First-principles data

## monoclinic V2O5 (vanadium pentoxide) (P2_1/c), two-dimensional crystal, 1 ML
r2SCAN+D3(BJ) results
remark: doubtful
hole mass (harmonic mean over directions): 6.084 m_e

## BeS (P-3m1)
LDA results
hole mass (harmonic mean over directions): 0.729 m_e

## orthorhombic Rb4K8SbAsBi2 (Imm2)
r2SCAN results
remark: doubtful
hole mass (harmonic mean over directions): 4.713 m_e

## monoclinic Ca3V2O8 (calcium orthovanadate) (C2/m)
HSE06 results
remark: doubtful
hole mass (harmonic mean over directions): 2.230 m_e

## monoclinic HgAlGaSe2 (C2/m)
r2SCAN results
hole mass (harmonic mean over directions): 0.521 m_e
shear modulus (Hill average): 10.48 GPa
Young's modulus (Hill average): 26.69 GPa
highest zone-centre vibration of the computed cell: 398.8 cm⁻¹
energy of mixing from HgGa2Se2 and HgAl2Se2 in the C2/m structure: -16.76 meV/atom
Poisson's ratio (Hill average): 0.273

## triclinic Ag4Zn4AlGa3Te12 (P1)
HSE06 results
remark: doubtful
hole mass (harmonic mean over directions): 0.606 m_e

## rhombohedral Bi2PoSe2 (R3m)
r2SCAN+D3(BJ) results
hole mass (harmonic mean over directions): 0.293 m_e

## Pb2CdS2Se (P1)
GAM results
hole mass (harmonic mean over directions): 0.554 m_e

## orthorhombic Mg2Pb3Se3TeS (Imm2)
TASK results
hole mass (harmonic mean over directions): 0.192 m_e

## Sn3PtS8 (R-3m)
TM results
hole mass (harmonic mean over directions): 1.136 m_e

## orthorhombic SrPtH4 (Immm)
PBEsol results
hole mass (harmonic mean over directions): 0.421 m_e
shear modulus (Hill average): 20.06 GPa
Young's modulus (Hill average): 52.19 GPa
Poisson's ratio (Hill average): 0.301
longitudinal speed of sound in a polycrystal: 3.242 km/s

## hexagonal Ca3STe2 (P6_3/mmc)
PBEsol+D3(BJ) results
hole mass (harmonic mean over directions): 0.318 m_e

## monoclinic USb2O6 (C2/m), two-dimensional crystal, 1 ML
rVV10 results
remark: doubtful
hole mass (harmonic mean over directions): 2.445 m_e

## LaCoPoO6 (P312)
PBEsol results
remark: doubtful
hole mass (harmonic mean over directions): 2.704 m_e

## orthorhombic Rb2TeSe2 (Cmc2_1)
r2SCAN results
hole mass (harmonic mean over directions): 1.061 m_e
shear modulus (Hill average): 9.77 GPa
Young's modulus (Hill average): 24.26 GPa
Poisson's ratio (Hill average): 0.242
longitudinal speed of sound in a polycrystal: 2.608 km/s
transverse speed of sound in a polycrystal: 1.521 km/s

## In2SiS2Se (P-1), sheet, 1 layer
HISS results
remark: doubtful
hole mass (harmonic mean over directions): 2.414 m_e

## trigonal Mg2SeI2 (P-3m1)
LDA results
hole mass (harmonic mean over directions): 0.495 m_e

## tetragonal RbKNaReO4 (I-4)
LDA results
remark: doubtful
hole mass (harmonic mean over directions): 4.838 m_e

## cubic BeHg3S4 (P-43m)
HSE06 results
hole mass (harmonic mean over directions): 0.871 m_e

## tetragonal YCuOS (P4/nmm)
PBEsol results
hole mass (harmonic mean over directions): 0.734 m_e

## trigonal SrMn2F6 (P-31m)
r2SCAN+rVV10 results
remark: doubtful
hole mass (harmonic mean over directions): 5.749 m_e

## Cs3RbSe12 (P1)
r2SCAN results
hole mass (harmonic mean over directions): 2.460 m_e
energy of mixing from CsSe3 and RbSe3 in the P-1 structure: 0.895 meV/atom

## monoclinic In3GaScAlP6 (C2)
PBEsol+SOC results
hole mass (harmonic mean over directions): 0.421 m_e

## RbHgBiBr6 (P312)
r2SCAN results
remark: doubtful
hole mass (harmonic mean over directions): 7.439 m_e